With r²SCAN+D3(BJ)-ATM+SOC, we obtain for the monoclinic GeLaPtSi(110) surface (P2_1/m) (film thickness 9.0 Å) a calculated band-gap energy of 0.00 eV.
Calculations on the tetragonal TiZn3Zr2(101) surface (P4/mmm) (film thickness 9.2 Å) with HISS yield a calculated band-gap energy of 0.00 eV.
With N12-SX, we obtain for monoclinic AuBaScTe3 (P2_1/m) a calculated band-gap energy of 0.65 eV.
With HSE06, we obtain for rhombohedral BGa4P5 (R3m) a calculated band-gap energy of 1.42 eV.
With r2SCAN, we obtain for the (100) surface of Ti2IrSi2 (P4/mbm) (9.1 Å film) a calculated band-gap energy of 0.00 eV.
With r²SCAN-L, we obtain for the (001) surface of Na3ScF6 (P21/c) (16.2 Å film) a calculated band-gap energy of 6.70 eV.
Calculations on a 2D slab of monoclinic BiGaSb2Se6 (Cm) (2-layer-thick film) with HSEsol+SOC yield a calculated band-gap energy of 0.77 eV.
With HSE06, we obtain for MgZn2Te3 (Cmc21) a calculated band-gap energy of 2.40 eV.
With r2SCAN, we obtain for the (100) surface of Ti2Ga3 (P4/m) (9.3 Å film) a calculated band-gap energy of 0.00 eV.
Calculations on monoclinic Al2AsInP2 (Cm) with HSEsol yield a calculated band-gap energy of 2.10 eV.
With HSE06, we obtain for the monoclinic Sc3Te4(110) surface (C2/m) (film thickness 3.9 Å) a calculated band-gap energy of 0.00 eV.
With M06-SX, we obtain for cubic Nb6STe (Pm-3) a calculated band-gap energy of 0.00 eV.